Q: What does transition-state theory on r2SCAN+rVV10 (no better than guessing on published processes) give for the initial uptake of tricarbonyl(trimethylenemethane)ruthenium after the inhibitor N,N-dimethylaniline (100 Pa; a layer with a one-molecule gap in each cell wherever it stays) on bare TiN(100) surface versus an amorphous SiO₂ surface with 4.1 OH per nm² (partial pressure of the precursor: 10 Pa) (remark: this method missed its lab check on sticking probabilities; first steps on ideal surfaces, not a film's selectivity; one patch of a glass that a learned potential made; the limits are for a further step that takes 1 s or no time; the reference surface relaxed to a lower form; the slab has a lower form; this approach missed its lab check on selectivity)?
A: The lower end of the estimated range of log10 of the TiN(100) versus SiO₂ uptake-rate ratio at 250 °C is 3.7, the lower end of the estimated range of log10 of the TiN(100) versus SiO₂ uptake-rate ratio at 350 °C is -2.2, the upper limit of the base-10 logarithm of the uptake rate on TiN(100) relative to SiO₂ at 250 °C is 8.7 and the upper limit of the base-10 logarithm of the uptake rate on TiN(100) relative to SiO₂ at 350 °C is 9.4.